First-principles data

formula & space group & functional & result \\
\hline
AgF11Pd2 & No. 72 & r2SCAN+rVV10 & exfoliation energy 11.9 meV/Å²; energy of exfoliation 35 meV/atom; monolayer E_vac − E_VBM 9.68 eV; single-layer electron affinity 9.26 eV \\
Br6Mn2V & No. 12 & r2SCAN+U+rVV10 & exfoliation energy 12.9 meV/Å²; energy of exfoliation 55 meV/atom; monolayer E_vac − E_VBM 6.06 eV; single-layer electron affinity 3.19 eV \\
Ba6IrAu & C2/m & r2SCAN+rVV10 & exfoliation energy 35.0 meV/Å²; energy of exfoliation 256 meV/atom; monolayer DOS at EF 0.87 per eV per atom; monolayer work function 2.31 eV; vertical distance between the top and bottom atoms of a layer 4.20 angstrom \\
Cl2F4LiRu & No. 113 & r2SCAN+rVV10 & exfoliation energy 16.4 meV/Å²; energy of exfoliation 24 meV/atom; exfoliation energy for a more favorable stacking order 17.0 meV/Å²; monolayer E_vac − E_VBM 7.71 eV \\
SnIrSe4 & C2/m & r2SCAN+rVV10 & exfoliation energy 25.8 meV/Å²; energy of exfoliation 106 meV/atom; exfoliation energy for a more favorable stacking order 31.9 meV/Å²; monolayer DOS at EF 0.63 per eV per atom; monolayer work function 5.97 eV \\
CrF6InSn & No. 156 & r2SCAN+U+rVV10 & exfoliation energy 22.7 meV/Å²; energy of exfoliation 72 meV/atom; exfoliation energy of the unrelaxed monolayer 34.7 meV/Å²; vacuum level difference between the two sides of the monolayer 1.75 eV \\
Sr2EuI6 & C2/m & r2SCAN+rVV10 & exfoliation energy 9.5 meV/Å²; energy of exfoliation 61 meV/atom; monolayer E_vac − E_VBM 4.27 eV \\
C9H4N2O4Pb & No. 14 & r2SCAN+rVV10 & exfoliation energy 43.1 meV/Å²; energy of exfoliation 34 meV/atom; exfoliation energy of the unrelaxed monolayer 52.5 meV/Å² \\